{"compound": "free-standing (111) slab of cubic (Fm-3m) ZrO2 with 4 cation layers", "system": "bare, held to its symmetry", "method": "r²SCAN+rVV10", "remark": "not checked against measurements; keeps its phase only while its symmetry is held", "surface stress f along the 7.18 Å cell axis (f > 0 for tension) [N/m]": 5.56, "surface stress f_⊥ (perpendicular to the 7.18 Å cell edge, positive for tension) [N/m]": 5.55, "shear surface stress along the 7.18 Å cell edge (absolute value) [N/m]": 0.00}